DFT results

Ba$_7$Y$_3$O$_2$ (space group Cmmm) by r²SCAN (remark: doubtful: it relaxed to a cell whose proportions differ from the given one's by over 8%) → frequency of the lowest Γ-point optical mode (negative values denote imaginary frequencies) -40.74 1/cm
SrZrFe$_4$Ge$_4$ (space group C2/m) by MACE-MPA-0 (machine-learned potential) (remark: doubtful: it relaxed to a cell whose proportions differ from the given one's by over 8%) → frequency of the lowest Γ-point optical mode (negative values denote imaginary frequencies) 60.56 1/cm
MgPd2Ag (space group F-43m) by HSE06 → frequency of the lowest Γ-point optical mode (negative values denote imaginary frequencies) 117.5 1/cm
Ca$_3$RhCu (space group P2$_1$/m) by PET-OMAD-S (machine-learned potential) → frequency of the lowest Γ-point optical mode (negative values denote imaginary frequencies) 59.87 1/cm
In$_2$BAl$_2$P$_5$ (space group I-4m2) by MACE-MPA-0 (machine-learned potential) → frequency of the lowest Γ-point optical mode (negative values denote imaginary frequencies) 56.58 1/cm
Ta$_3$Ni (space group Pm-3n) by PBEsol → frequency of the lowest Γ-point optical mode (negative values denote imaginary frequencies) 90.81 1/cm
AgCu$_3$Al$_6$ (space group P3m1) by PET-OMat-S (machine-learned potential) → frequency of the lowest Γ-point optical mode (negative values denote imaginary frequencies) 60.86 1/cm
CeIrAl$_4$Ga$_2$ (space group P4/mmm) by r²SCAN → frequency of the lowest Γ-point optical mode (negative values denote imaginary frequencies) 74.22 1/cm
Co$_3$Pd (space group P-6m2) by EAM (force field) → frequency of the lowest Γ-point optical mode (negative values denote imaginary frequencies) 77.44 1/cm
Ta5TiGa2C2 (space group Amm2) by PBEsol → frequency of the lowest Γ-point optical mode (negative values denote imaginary frequencies) 95.25 1/cm
chalcopyrite magnesium silicon nitride, +1.2% biaxial strain in the (001) plane by PBEsol → frequency of the lowest Γ-point optical mode (negative values denote imaginary frequencies) 278.7 1/cm, mean electronic dielectric constant ε$_∞$ 4.505, static refractive index n(0) averaged over directions 2.122, double refraction (n$_e$ − n$_o$) 0.081
PNS$_2$Cl$_6$ (space group Immm) by PET-OMAD-S+D3(BJ) (machine-learned potential) → frequency of the lowest Γ-point optical mode (negative values denote imaginary frequencies) 17.70 1/cm
C5H5N3O (space group P-1), at 6 GPa by rVV10 → frequency of the lowest Γ-point optical mode (negative values denote imaginary frequencies) 69.58 1/cm
Y$_3$Lu$_3$Zn$_2$N$_2$ (space group R-3m) by PET-OMat-S (machine-learned potential) → frequency of the lowest Γ-point optical mode (negative values denote imaginary frequencies) -57.33 1/cm
Nb2Fe2In (space group P4/mbm) by MACE-MPA-0 (machine-learned potential) → frequency of the lowest Γ-point optical mode (negative values denote imaginary frequencies) 66.50 1/cm
chlorine (Cl) (space group Cmce), at 6 GPa by PET-OMAD-S+D3(BJ) (machine-learned potential) → frequency of the lowest Γ-point optical mode (negative values denote imaginary frequencies) 47.39 1/cm
Ti$_3$Ru$_5$ (space group P4/mmm) by PET-OMat-S (machine-learned potential) → frequency of the lowest Γ-point optical mode (negative values denote imaginary frequencies) 43.18 1/cm
CrCo$_5$Cu$_2$ (space group I4/mmm) by MACE-MPA-0 (machine-learned potential) → frequency of the lowest Γ-point optical mode (negative values denote imaginary frequencies) 137.8 1/cm
In4SiC4 (space group P63mc) by PBEsol → frequency of the lowest Γ-point optical mode (negative values denote imaginary frequencies) 34.18 1/cm
Co$_4$Ni$_5$In (space group P4/mmm) by MACE-MPA-0 (machine-learned potential) → frequency of the lowest Γ-point optical mode (negative values denote imaginary frequencies) 62.56 1/cm
alpha-lithium nitride by r²SCAN (remark: doubtful: two programs disagree under PBEsol) → frequency of the lowest Γ-point optical mode (negative values denote imaginary frequencies) -32.56 1/cm
ZrPd$_3$Te$_2$Se$_6$ (space group P1) by PET-OMAD-S (machine-learned potential) → frequency of the lowest Γ-point optical mode (negative values denote imaginary frequencies) 27.00 1/cm
CrNbZn$_4$ (space group F-43m) by PET-OMat-S (machine-learned potential) → frequency of the lowest Γ-point optical mode (negative values denote imaginary frequencies) 81.36 1/cm
ordered AlP$_{0.5}$As$_{0.5}$ (space group P-4m2), on the lattice of Ga2PAs by PBEsol → frequency of the lowest Γ-point optical mode (negative values denote imaginary frequencies) 81.88 1/cm